orthorhombic Cu2GeSe3 in Imm2 / DFT (LDA) / ΔE_f -0.23 eV per atom; vs measured: formation enthalpy -173.9 kJ/mol (298 K, EMF)
WRh2 in Cmcm, #63 / DFT-r2SCAN / calculated bandgap energy 0.00 eV
Pt4Pd6LiAg in I4/mmm, #139 / BEEF-vdW / mean density of states in a window of roughly ±0.4 eV centred on E_F 1.361 states/eV per atom
ordered Ga0.2Sc0.6In0.2N in Imm2, #44 / DFT-PBEsol (remark: doubtful) / ⟨ε_∞⟩ 9.525 / n_avg (long-wavelength limit, mean over directions) 3.086
Cd3S2Se in Cmc21 / Stillinger-Weber (force field) (remark: without LO-TO splitting) / top zone-centre optical mode 375 cm⁻¹
La3Zr2N4 in P-3m1, #164 / DFT (LDA) / mean density of states in a window of roughly ±0.2 eV centred on E_F 0.433 states/eV per atom
Nb10AgAu in C2/m, #12 / DFT-HSE06 / mean density of states in a window of roughly ±0.4 eV centred on E_F 0.788 states/eV per atom
LaSn2 in I41/amd / DFT-PBEsol (remark: without LO-TO splitting) / top zone-centre optical mode 175 cm⁻¹